Relaxed structures from a DFT study of these cases, among others:
- the reaction O(surface) + 2 HF(g) → 2 F(surface) + H2O(g) on initially bare wurtzite ZnO(10-10), after replacing 0.7 O per nm² by 2 F each
- the reaction O(surface) + F2(g) → 2 F(surface) + 1/2 O2(g) on initially bare wurtzite ZnO(10-10), after replacing 0.7 O per nm² by 2 F each
- the removal of one surface atom as ZnF2(g) on initially bare wurtzite ZnO(10-10), after replacing 0.7 O per nm² by 2 F each
- the reaction O(surface) + 2 HF(g) → 2 F(surface) + H2O(g) on initially bare wurtzite ZnO(10-10), after replacing 1.5 O per nm² by 2 F each
- the reaction O(surface) + F2(g) → 2 F(surface) + 1/2 O2(g) on initially bare wurtzite ZnO(10-10), after replacing 1.5 O per nm² by 2 F each
- the removal of one surface atom as ZnF2(g) on initially bare wurtzite ZnO(10-10), after replacing 1.5 O per nm² by 2 F each
- the reaction O(surface) + 2 HF(g) → 2 F(surface) + H2O(g) on initially bare wurtzite ZnO(10-10), after replacing 3.0 O per nm² by 2 F each
- the reaction O(surface) + F2(g) → 2 F(surface) + 1/2 O2(g) on initially bare wurtzite ZnO(10-10), after replacing 3.0 O per nm² by 2 F each

They can include metastable forms and reference structures, such as a clean host or a free molecule. Learned potentials proposed many of the starting structures, and made any amorphous part.

The surface at one coverage (F2O63Zn64), relaxed in r2SCAN+rVV10 with the first 64 atoms held:
129
Lattice="12.9027 0 0 0 10.3924 0 0 0 29" pbc="T T F"
O 1.611 1.972 2
O 4.837 1.972 2
O 8.062 1.972 2
O 11.288 1.972 2
O 1.611 7.168 2
O 4.837 7.168 2
O 8.062 7.168 2
O 11.288 7.168 2
Zn 1.607 0.163 2.344
Zn 4.833 0.163 2.344
Zn 8.059 0.163 2.344
Zn 11.284 0.163 2.344
Zn 1.607 5.359 2.344
Zn 4.833 5.359 2.344
Zn 8.059 5.359 2.344
Zn 11.284 5.359 2.344
Zn 3.224 2.578 2.815
Zn 6.45 2.578 2.815
Zn 9.675 2.578 2.815
Zn 12.901 2.578 2.815
Zn 3.224 7.774 2.815
Zn 6.45 7.774 2.815
Zn 9.675 7.774 2.815
Zn 12.901 7.774 2.815
O 3.22 4.541 2.964
O 6.446 4.541 2.964
O 9.671 4.541 2.964
O 12.897 4.541 2.964
O 3.22 9.737 2.964
O 6.446 9.737 2.964
O 9.671 9.737 2.964
O 12.897 9.737 2.964
O 0.003 1.941 4.765
O 3.228 1.941 4.765
O 6.454 1.941 4.765
O 9.68 1.941 4.765
O 0.003 7.137 4.765
O 3.228 7.137 4.765
O 6.454 7.137 4.765
O 9.68 7.137 4.765
Zn -0.001 5.179 4.878
Zn 3.225 5.179 4.878
Zn 6.45 5.179 4.878
Zn 9.676 5.179 4.878
Zn -0.001 10.376 4.878
Zn 3.225 10.376 4.878
Zn 6.45 10.376 4.878
Zn 9.676 10.376 4.878
Zn 1.616 2.556 5.675
Zn 4.841 2.556 5.675
Zn 8.067 2.556 5.675
Zn 11.293 2.556 5.675
Zn 1.616 7.752 5.675
Zn 4.841 7.752 5.675
Zn 8.067 7.752 5.675
Zn 11.293 7.752 5.675
O 1.612 4.53 5.758
O 4.838 4.53 5.758
O 8.064 4.53 5.758
O 11.289 4.53 5.758
O 1.612 9.726 5.758
O 4.838 9.726 5.758
O 8.064 9.726 5.758
O 11.289 9.726 5.758
O 4.816 1.933 7.539
O 8.092 1.927 7.533
O 1.633 1.96 7.596
O 11.262 1.952 7.594
Zn 8.105 5.15 7.625
Zn 1.599 5.152 7.628
Zn 4.823 5.173 7.611
O 1.62 7.13 7.568
O 4.822 7.138 7.561
O 8.079 7.122 7.56
O 11.293 7.119 7.56
Zn 1.606 10.375 7.635
Zn 4.848 10.36 7.637
Zn 8.073 10.354 7.641
Zn 11.278 10.368 7.643
Zn 11.286 5.138 7.653
Zn 6.46 2.591 8.376
Zn 3.223 7.81 8.441
Zn 6.457 7.758 8.423
Zn 12.9 7.777 8.442
Zn 3.267 2.563 8.52
Zn 12.892 2.583 8.459
O 3.228 4.534 8.537
O 6.444 4.559 8.486
Zn 9.687 7.78 8.453
O 6.455 9.7 8.513
O 12.901 9.738 8.541
Zn 9.63 2.553 8.555
O 0.009 4.544 8.568
O 9.681 4.519 8.566
O 9.678 9.739 8.568
O 3.222 9.763 8.553
O 6.474 1.923 10.163
O 6.42 7.094 10.347
O 12.894 1.954 10.385
Zn 6.589 5.148 10.35
Zn 3.114 5.197 10.381
O 0.017 7.132 10.362
O 3.252 7.138 10.37
O 9.683 7.093 10.351
Zn 6.498 10.39 10.438
Zn 3.225 0.021 10.487
O 3.309 2.014 10.476
O 9.566 1.963 10.487
Zn 9.675 5.112 10.527
Zn -0.001 5.16 10.524
Zn 9.651 10.386 10.532
Zn 12.888 10.374 10.487
Zn 1.614 2.731 11.021
Zn 11.234 2.716 11.016
Zn 8.062 7.894 10.97
Zn 11.282 7.939 10.964
Zn 1.622 7.974 10.967
Zn 4.861 8.011 10.957
F 4.837 4.482 11.128
Zn 4.989 2.41 11.33
Zn 7.875 2.664 11.335
O 8.054 4.548 11.327
O 11.305 4.537 11.331
O 1.634 4.557 11.345
O 8.048 9.7 11.301
O 1.618 9.787 11.291
O 4.858 9.818 11.273
O 11.283 9.751 11.297
F 6.328 2.429 12.686

The surface at one coverage (F4O62Zn64), relaxed in r2SCAN+rVV10 with the first 64 atoms held:
130
Lattice="12.9027 0 0 0 10.3924 0 0 0 29" pbc="T T F"
O 1.611 1.972 2
O 4.837 1.972 2
O 8.062 1.972 2
O 11.288 1.972 2
O 1.611 7.168 2
O 4.837 7.168 2
O 8.062 7.168 2
O 11.288 7.168 2
Zn 1.607 0.163 2.344
Zn 4.833 0.163 2.344
Zn 8.059 0.163 2.344
Zn 11.284 0.163 2.344
Zn 1.607 5.359 2.344
Zn 4.833 5.359 2.344
Zn 8.059 5.359 2.344
Zn 11.284 5.359 2.344
Zn 3.224 2.578 2.815
Zn 6.45 2.578 2.815
Zn 9.675 2.578 2.815
Zn 12.901 2.578 2.815
Zn 3.224 7.774 2.815
Zn 6.45 7.774 2.815
Zn 9.675 7.774 2.815
Zn 12.901 7.774 2.815
O 3.22 4.541 2.964
O 6.446 4.541 2.964
O 9.671 4.541 2.964
O 12.897 4.541 2.964
O 3.22 9.737 2.964
O 6.446 9.737 2.964
O 9.671 9.737 2.964
O 12.897 9.737 2.964
O 0.003 1.941 4.765
O 3.228 1.941 4.765
O 6.454 1.941 4.765
O 9.68 1.941 4.765
O 0.003 7.137 4.765
O 3.228 7.137 4.765
O 6.454 7.137 4.765
O 9.68 7.137 4.765
Zn -0.001 5.179 4.878
Zn 3.225 5.179 4.878
Zn 6.45 5.179 4.878
Zn 9.676 5.179 4.878
Zn -0.001 10.376 4.878
Zn 3.225 10.376 4.878
Zn 6.45 10.376 4.878
Zn 9.676 10.376 4.878
Zn 1.616 2.556 5.675
Zn 4.841 2.556 5.675
Zn 8.067 2.556 5.675
Zn 11.293 2.556 5.675
Zn 1.616 7.752 5.675
Zn 4.841 7.752 5.675
Zn 8.067 7.752 5.675
Zn 11.293 7.752 5.675
O 1.612 4.53 5.758
O 4.838 4.53 5.758
O 8.064 4.53 5.758
O 11.289 4.53 5.758
O 1.612 9.726 5.758
O 4.838 9.726 5.758
O 8.064 9.726 5.758
O 11.289 9.726 5.758
O 1.649 1.927 7.54
O 11.247 1.936 7.535
O 1.659 7.132 7.535
O 11.257 7.123 7.54
O 4.82 1.952 7.599
O 8.097 1.952 7.601
Zn 1.637 5.174 7.612
Zn 4.84 5.168 7.632
Zn 8.061 5.163 7.647
Zn 11.26 5.158 7.62
O 4.809 7.148 7.601
O 8.086 7.148 7.599
Zn 1.644 10.354 7.62
Zn 4.843 10.36 7.646
Zn 8.064 10.364 7.632
Zn 11.266 10.37 7.612
Zn 12.9 2.566 8.367
O 0.011 4.518 8.444
Zn 0.006 7.762 8.367
O 12.893 9.714 8.444
Zn 3.191 2.565 8.537
Zn 6.458 2.583 8.462
Zn 9.721 2.587 8.549
Zn 3.185 7.784 8.549
Zn 6.448 7.778 8.462
Zn 9.715 7.761 8.536
O 3.224 4.539 8.56
O 6.442 4.547 8.558
O 9.669 4.549 8.569
O 3.234 9.746 8.569
O 6.461 9.743 8.558
O 9.68 9.735 8.56
O 12.846 1.878 10.158
O 0.06 7.074 10.159
Zn 12.805 5.159 10.291
Zn 0.1 10.355 10.291
Zn 9.598 0.027 10.413
O 6.47 1.946 10.394
Zn 3.306 5.224 10.413
O 6.436 7.142 10.394
O 3.136 1.965 10.479
O 9.797 1.96 10.496
Zn 9.683 5.148 10.517
Zn 6.436 5.161 10.512
O 3.108 7.157 10.496
O 9.77 7.161 10.479
Zn 3.221 10.345 10.516
Zn 6.468 10.357 10.512
Zn 4.821 2.71 11.009
Zn 8.119 2.738 11.01
Zn 4.788 7.934 11.01
Zn 8.085 7.906 11.009
F 1.602 4.414 11.109
F 11.303 9.61 11.108
Zn 1.454 2.353 11.332
Zn 11.492 2.705 11.325
O 4.809 4.54 11.321
O 8.056 4.562 11.309
O 11.323 4.587 11.286
Zn 11.452 7.55 11.332
Zn 1.414 7.902 11.325
O 8.095 9.735 11.321
O 1.582 9.784 11.286
O 4.849 9.758 11.309
F 0.096 2.401 12.673
F 12.808 7.609 12.673

The surface at one coverage (F8O60Zn64), relaxed in r2SCAN+rVV10 with the first 64 atoms held:
132
Lattice="12.9027 0 0 0 10.3924 0 0 0 29" pbc="T T F"
O 1.611 1.972 2
O 4.837 1.972 2
O 8.062 1.972 2
O 11.288 1.972 2
O 1.611 7.168 2
O 4.837 7.168 2
O 8.062 7.168 2
O 11.288 7.168 2
Zn 1.607 0.163 2.344
Zn 4.833 0.163 2.344
Zn 8.059 0.163 2.344
Zn 11.284 0.163 2.344
Zn 1.607 5.359 2.344
Zn 4.833 5.359 2.344
Zn 8.059 5.359 2.344
Zn 11.284 5.359 2.344
Zn 3.224 2.578 2.815
Zn 6.45 2.578 2.815
Zn 9.675 2.578 2.815
Zn 12.901 2.578 2.815
Zn 3.224 7.774 2.815
Zn 6.45 7.774 2.815
Zn 9.675 7.774 2.815
Zn 12.901 7.774 2.815
O 3.22 4.541 2.964
O 6.446 4.541 2.964
O 9.671 4.541 2.964
O 12.897 4.541 2.964
O 3.22 9.737 2.964
O 6.446 9.737 2.964
O 9.671 9.737 2.964
O 12.897 9.737 2.964
O 0.003 1.941 4.765
O 3.228 1.941 4.765
O 6.454 1.941 4.765
O 9.68 1.941 4.765
O 0.003 7.137 4.765
O 3.228 7.137 4.765
O 6.454 7.137 4.765
O 9.68 7.137 4.765
Zn -0.001 5.179 4.878
Zn 3.225 5.179 4.878
Zn 6.45 5.179 4.878
Zn 9.676 5.179 4.878
Zn -0.001 10.376 4.878
Zn 3.225 10.376 4.878
Zn 6.45 10.376 4.878
Zn 9.676 10.376 4.878
Zn 1.616 2.556 5.675
Zn 4.841 2.556 5.675
Zn 8.067 2.556 5.675
Zn 11.293 2.556 5.675
Zn 1.616 7.752 5.675
Zn 4.841 7.752 5.675
Zn 8.067 7.752 5.675
Zn 11.293 7.752 5.675
O 1.612 4.53 5.758
O 4.838 4.53 5.758
O 8.064 4.53 5.758
O 11.289 4.53 5.758
O 1.612 9.726 5.758
O 4.838 9.726 5.758
O 8.064 9.726 5.758
O 11.289 9.726 5.758
O 4.867 1.946 7.575
O 11.319 1.946 7.575
O 1.585 1.955 7.566
O 8.037 1.955 7.566
Zn 1.602 5.173 7.614
Zn 4.854 5.185 7.616
Zn 8.053 5.172 7.614
Zn 11.305 5.186 7.616
O 1.642 7.142 7.575
O 8.093 7.142 7.575
O 4.811 7.151 7.566
O 11.262 7.151 7.566
Zn 1.628 10.381 7.616
Zn 4.827 10.368 7.614
Zn 8.08 10.382 7.616
Zn 11.279 10.368 7.614
Zn 3.226 2.618 8.415
Zn 9.678 2.618 8.415
Zn 0.001 7.814 8.415
Zn 6.452 7.814 8.415
O 6.445 4.484 8.495
O 12.896 4.484 8.495
O 3.235 4.592 8.544
O 9.687 4.593 8.544
O 3.219 9.68 8.496
O 9.671 9.68 8.495
O 0.01 9.789 8.544
O 6.461 9.789 8.544
Zn 0.005 2.525 8.597
Zn 6.456 2.525 8.597
Zn 3.23 7.722 8.597
Zn 9.682 7.721 8.597
O 3.182 1.87 10.193
O 9.634 1.87 10.193
O 6.408 7.066 10.193
O 12.859 7.066 10.193
Zn 0.099 5.139 10.338
Zn 6.551 5.139 10.338
Zn 3.325 10.336 10.338
Zn 9.777 10.336 10.338
Zn 6.359 0.035 10.409
Zn 12.811 0.035 10.409
Zn 3.133 5.231 10.408
Zn 9.585 5.231 10.409
O 0.018 1.997 10.595
O 6.468 1.997 10.595
O 3.243 7.193 10.595
O 9.694 7.194 10.595
F 4.833 4.432 11.118
F 11.284 4.432 11.118
F 1.607 9.627 11.118
F 8.059 9.628 11.118
Zn 1.797 2.682 11.346
Zn 8.248 2.682 11.346
O 1.608 4.57 11.3
O 8.06 4.569 11.3
Zn 5.022 7.878 11.346
Zn 11.474 7.878 11.346
O 4.834 9.765 11.3
O 11.285 9.765 11.3
Zn 4.716 2.369 11.355
Zn 11.168 2.368 11.356
Zn 1.491 7.564 11.356
Zn 7.942 7.565 11.356
F 3.335 2.448 12.678
F 9.786 2.447 12.678
F 0.109 7.644 12.678
F 6.561 7.644 12.678

The surface at one coverage (F12O58Zn64), relaxed in r2SCAN+rVV10 with the first 64 atoms held:
134
Lattice="12.9027 0 0 0 10.3924 0 0 0 29" pbc="T T F"
O 1.611 1.972 2
O 4.837 1.972 2
O 8.062 1.972 2
O 11.288 1.972 2
O 1.611 7.168 2
O 4.837 7.168 2
O 8.062 7.168 2
O 11.288 7.168 2
Zn 1.607 0.163 2.344
Zn 4.833 0.163 2.344
Zn 8.059 0.163 2.344
Zn 11.284 0.163 2.344
Zn 1.607 5.359 2.344
Zn 4.833 5.359 2.344
Zn 8.059 5.359 2.344
Zn 11.284 5.359 2.344
Zn 3.224 2.578 2.815
Zn 6.45 2.578 2.815
Zn 9.675 2.578 2.815
Zn 12.901 2.578 2.815
Zn 3.224 7.774 2.815
Zn 6.45 7.774 2.815
Zn 9.675 7.774 2.815
Zn 12.901 7.774 2.815
O 3.22 4.541 2.964
O 6.446 4.541 2.964
O 9.671 4.541 2.964
O 12.897 4.541 2.964
O 3.22 9.737 2.964
O 6.446 9.737 2.964
O 9.671 9.737 2.964
O 12.897 9.737 2.964
O 0.003 1.941 4.765
O 3.228 1.941 4.765
O 6.454 1.941 4.765
O 9.68 1.941 4.765
O 0.003 7.137 4.765
O 3.228 7.137 4.765
O 6.454 7.137 4.765
O 9.68 7.137 4.765
Zn -0.001 5.179 4.878
Zn 3.225 5.179 4.878
Zn 6.45 5.179 4.878
Zn 9.676 5.179 4.878
Zn -0.001 10.376 4.878
Zn 3.225 10.376 4.878
Zn 6.45 10.376 4.878
Zn 9.676 10.376 4.878
Zn 1.616 2.556 5.675
Zn 4.841 2.556 5.675
Zn 8.067 2.556 5.675
Zn 11.293 2.556 5.675
Zn 1.616 7.752 5.675
Zn 4.841 7.752 5.675
Zn 8.067 7.752 5.675
Zn 11.293 7.752 5.675
O 1.612 4.53 5.758
O 4.838 4.53 5.758
O 8.064 4.53 5.758
O 11.289 4.53 5.758
O 1.612 9.726 5.758
O 4.838 9.726 5.758
O 8.064 9.726 5.758
O 11.289 9.726 5.758
O 8.049 7.149 7.546
O 11.296 7.137 7.547
O 1.647 1.942 7.568
O 4.8 1.95 7.559
O 8.091 1.958 7.587
O 11.266 1.962 7.579
Zn 1.506 5.212 7.589
Zn 4.939 5.222 7.571
Zn 8.121 5.187 7.601
Zn 11.266 5.167 7.62
O 1.611 7.146 7.59
O 4.842 7.152 7.607
Zn 1.619 10.348 7.625
Zn 4.815 10.361 7.623
Zn 8.065 10.385 7.612
Zn 11.31 10.391 7.623
F 3.237 4.431 8.278
Zn 6.436 2.574 8.448
Zn 9.682 7.825 8.424
Zn 0.012 2.584 8.475
O 9.671 4.484 8.515
O 6.492 4.554 8.494
O 12.88 4.558 8.527
Zn 6.481 7.779 8.533
Zn 12.877 7.755 8.546
O 0.001 9.713 8.512
O 6.439 9.727 8.497
Zn 3.223 2.398 8.633
Zn 9.688 2.527 8.622
Zn 3.211 7.698 8.611
O 3.231 9.704 8.556
O 9.685 9.798 8.553
O 9.613 7.057 10.185
O 0.047 1.875 10.262
O 6.333 1.906 10.253
Zn 6.492 5.315 10.277
Zn 6.535 10.378 10.343
Zn 9.589 0.083 10.42
Zn 9.819 5.141 10.356
Zn 12.873 5.218 10.435
O 3.209 7.083 10.441
O 12.789 7.179 10.443
Zn 3.089 10.293 10.435
Zn 0.139 10.356 10.385
O 3.255 1.838 10.49
O 6.588 7.214 10.476
O 9.676 2.039 10.623
F 1.737 4.383 10.675
F 4.801 4.491 10.742
F 8.049 4.468 11.124
F 11.281 9.654 11.105
F 4.856 9.616 11.221
O 11.322 4.566 11.298
Zn 4.857 7.602 11.269
Zn 11.147 7.578 11.338
Zn 8.282 7.932 11.34
O 8.049 9.812 11.298
Zn 7.89 2.415 11.359
Zn 11.549 2.689 11.376
Zn 1.581 7.77 11.366
O 1.587 9.649 11.364
Zn 1.652 2.495 11.485
Zn 4.846 2.586 11.483
Zn 3.181 5.336 11.857
F 3.294 3.437 12.568
F 1.626 6.285 12.592
F 0.172 2.561 12.709
F 6.462 2.657 12.661
F 4.618 6.391 12.728
F 9.791 7.692 12.672

The surface at one coverage (F16O56Zn64), relaxed in r2SCAN+rVV10 with the first 64 atoms held:
136
Lattice="12.9027 0 0 0 10.3924 0 0 0 29" pbc="T T F"
O 1.611 1.972 2
O 4.837 1.972 2
O 8.062 1.972 2
O 11.288 1.972 2
O 1.611 7.168 2
O 4.837 7.168 2
O 8.062 7.168 2
O 11.288 7.168 2
Zn 1.607 0.163 2.344
Zn 4.833 0.163 2.344
Zn 8.059 0.163 2.344
Zn 11.284 0.163 2.344
Zn 1.607 5.359 2.344
Zn 4.833 5.359 2.344
Zn 8.059 5.359 2.344
Zn 11.284 5.359 2.344
Zn 3.224 2.578 2.815
Zn 6.45 2.578 2.815
Zn 9.675 2.578 2.815
Zn 12.901 2.578 2.815
Zn 3.224 7.774 2.815
Zn 6.45 7.774 2.815
Zn 9.675 7.774 2.815
Zn 12.901 7.774 2.815
O 3.22 4.541 2.964
O 6.446 4.541 2.964
O 9.671 4.541 2.964
O 12.897 4.541 2.964
O 3.22 9.737 2.964
O 6.446 9.737 2.964
O 9.671 9.737 2.964
O 12.897 9.737 2.964
O 0.003 1.941 4.765
O 3.228 1.941 4.765
O 6.454 1.941 4.765
O 9.68 1.941 4.765
O 0.003 7.137 4.765
O 3.228 7.137 4.765
O 6.454 7.137 4.765
O 9.68 7.137 4.765
Zn -0.001 5.179 4.878
Zn 3.225 5.179 4.878
Zn 6.45 5.179 4.878
Zn 9.676 5.179 4.878
Zn -0.001 10.376 4.878
Zn 3.225 10.376 4.878
Zn 6.45 10.376 4.878
Zn 9.676 10.376 4.878
Zn 1.616 2.556 5.675
Zn 4.841 2.556 5.675
Zn 8.067 2.556 5.675
Zn 11.293 2.556 5.675
Zn 1.616 7.752 5.675
Zn 4.841 7.752 5.675
Zn 8.067 7.752 5.675
Zn 11.293 7.752 5.675
O 1.612 4.53 5.758
O 4.838 4.53 5.758
O 8.064 4.53 5.758
O 11.289 4.53 5.758
O 1.612 9.726 5.758
O 4.838 9.726 5.758
O 8.064 9.726 5.758
O 11.289 9.726 5.758
O 1.614 1.927 7.543
O 4.84 1.927 7.543
O 8.066 1.927 7.543
O 11.291 1.927 7.543
Zn 1.613 5.185 7.618
Zn 4.839 5.185 7.618
Zn 8.065 5.185 7.618
Zn 11.29 5.185 7.618
O 1.614 7.146 7.571
O 4.84 7.146 7.57
O 8.066 7.146 7.571
O 11.291 7.146 7.571
Zn 1.613 10.349 7.638
Zn 4.839 10.349 7.638
Zn 8.065 10.349 7.638
Zn 11.29 10.349 7.638
Zn 0.002 2.574 8.425
Zn 3.228 2.574 8.424
Zn 6.453 2.574 8.425
Zn 9.679 2.574 8.425
O 0.001 4.527 8.534
O 3.226 4.527 8.534
O 6.452 4.527 8.534
O 9.678 4.527 8.534
Zn 0.002 7.772 8.515
Zn 3.227 7.771 8.515
Zn 6.453 7.772 8.515
Zn 9.679 7.772 8.515
O 0.001 9.739 8.56
O 3.226 9.739 8.56
O 6.452 9.739 8.56
O 9.678 9.739 8.56
F 0 1.899 10.223
F 3.226 1.899 10.223
F 6.452 1.899 10.223
F 9.677 1.899 10.223
Zn 0 5.1 10.393
Zn 3.226 5.1 10.393
Zn 6.451 5.1 10.393
Zn 9.678 5.099 10.393
O 0.001 7.075 10.365
O 3.227 7.075 10.365
O 6.452 7.075 10.365
O 9.679 7.075 10.365
Zn 0 10.369 10.458
Zn 3.225 10.369 10.458
Zn 6.452 10.369 10.458
Zn 9.677 10.369 10.458
F 1.613 4.676 11.305
F 4.839 4.673 11.303
F 8.064 4.679 11.305
F 11.29 4.676 11.304
Zn 1.614 7.702 11.257
Zn 4.84 7.703 11.257
Zn 8.065 7.701 11.256
Zn 11.291 7.702 11.256
O 1.613 9.724 11.305
O 4.838 9.725 11.305
O 8.064 9.723 11.305
O 11.29 9.724 11.305
F 1.621 7.771 13.179
F 4.845 7.771 13.179
F 8.07 7.769 13.179
F 11.298 7.77 13.179
Zn 1.614 9.708 13.274
Zn 4.839 9.709 13.274
Zn 8.065 9.706 13.274
Zn 11.291 9.707 13.274
F 0.001 10.383 13.991
F 3.227 10.384 13.991
F 6.453 10.383 13.991
F 9.678 10.382 13.991

The surface at one coverage (F24O52Zn64), relaxed in r2SCAN+rVV10 with the first 64 atoms held:
140
Lattice="12.9027 0 0 0 10.3924 0 0 0 29" pbc="T T F"
O 1.611 1.972 2
O 4.837 1.972 2
O 8.062 1.972 2
O 11.288 1.972 2
O 1.611 7.168 2
O 4.837 7.168 2
O 8.062 7.168 2
O 11.288 7.168 2
Zn 1.607 0.163 2.344
Zn 4.833 0.163 2.344
Zn 8.059 0.163 2.344
Zn 11.284 0.163 2.344
Zn 1.607 5.359 2.344
Zn 4.833 5.359 2.344
Zn 8.059 5.359 2.344
Zn 11.284 5.359 2.344
Zn 3.224 2.578 2.815
Zn 6.45 2.578 2.815
Zn 9.675 2.578 2.815
Zn 12.901 2.578 2.815
Zn 3.224 7.774 2.815
Zn 6.45 7.774 2.815
Zn 9.675 7.774 2.815
Zn 12.901 7.774 2.815
O 3.22 4.541 2.964
O 6.446 4.541 2.964
O 9.671 4.541 2.964
O 12.897 4.541 2.964
O 3.22 9.737 2.964
O 6.446 9.737 2.964
O 9.671 9.737 2.964
O 12.897 9.737 2.964
O 0.003 1.941 4.765
O 3.228 1.941 4.765
O 6.454 1.941 4.765
O 9.68 1.941 4.765
O 0.003 7.137 4.765
O 3.228 7.137 4.765
O 6.454 7.137 4.765
O 9.68 7.137 4.765
Zn -0.001 5.179 4.878
Zn 3.225 5.179 4.878
Zn 6.45 5.179 4.878
Zn 9.676 5.179 4.878
Zn -0.001 10.376 4.878
Zn 3.225 10.376 4.878
Zn 6.45 10.376 4.878
Zn 9.676 10.376 4.878
Zn 1.616 2.556 5.675
Zn 4.841 2.556 5.675
Zn 8.067 2.556 5.675
Zn 11.293 2.556 5.675
Zn 1.616 7.752 5.675
Zn 4.841 7.752 5.675
Zn 8.067 7.752 5.675
Zn 11.293 7.752 5.675
O 1.612 4.53 5.758
O 4.838 4.53 5.758
O 8.064 4.53 5.758
O 11.289 4.53 5.758
O 1.612 9.726 5.758
O 4.838 9.726 5.758
O 8.064 9.726 5.758
O 11.289 9.726 5.758
O 1.615 1.843 7.529
O 4.841 1.844 7.53
O 8.066 1.843 7.529
O 11.291 1.844 7.53
Zn 1.613 5.236 7.598
Zn 4.839 5.235 7.598
Zn 8.065 5.235 7.598
Zn 11.291 5.236 7.598
O 1.614 7.197 7.573
O 4.839 7.197 7.572
O 8.066 7.196 7.573
O 11.291 7.197 7.572
Zn 1.613 10.279 7.704
Zn 4.839 10.279 7.704
Zn 8.065 10.279 7.704
Zn 11.29 10.279 7.704
Zn 0.002 2.546 8.313
Zn 3.227 2.546 8.313
Zn 6.454 2.546 8.314
Zn 9.678 2.546 8.313
O 0.001 4.5 8.367
O 3.226 4.5 8.368
O 6.452 4.5 8.368
O 9.678 4.5 8.368
Zn 0.001 7.8 8.501
Zn 3.227 7.8 8.501
Zn 6.453 7.799 8.499
Zn 9.679 7.8 8.501
O 0 9.743 8.715
O 3.226 9.742 8.715
O 6.452 9.741 8.715
O 9.678 9.742 8.715
F 3.228 6.761 10.145
F 6.445 6.762 10.144
F 9.688 6.761 10.145
F 12.896 6.761 10.145
F 0.007 2.516 10.269
F 3.224 2.516 10.27
F 6.458 2.517 10.271
F 9.668 2.516 10.27
Zn 0 4.69 10.314
Zn 3.225 4.69 10.314
Zn 6.451 4.692 10.314
Zn 9.677 4.691 10.314
Zn 0 9.948 10.723
Zn 3.226 9.947 10.723
Zn 6.452 9.943 10.723
Zn 9.677 9.947 10.723
F 1.612 8.648 11.019
F 8.065 8.645 11.019
F 4.838 8.652 11.025
F 11.29 8.657 11.027
F 1.614 0.687 11.212
F 4.84 0.692 11.204
F 8.064 0.684 11.212
F 11.29 0.697 11.203
O 1.613 4.702 11.345
O 4.838 4.7 11.346
O 8.064 4.705 11.345
O 11.29 4.698 11.346
Zn 1.612 2.75 11.92
Zn 4.838 2.749 11.922
Zn 8.063 2.749 11.918
Zn 11.289 2.749 11.925
Zn 1.612 6.663 11.855
Zn 4.838 6.663 11.853
Zn 8.064 6.663 11.858
Zn 11.289 6.662 11.851
F 3.225 6.996 12.819
F 6.45 6.998 12.819
F 9.678 6.996 12.818
F 12.901 6.995 12.817
F 0 2.478 12.909
F 3.225 2.479 12.907
F 6.452 2.482 12.908
F 9.674 2.479 12.907
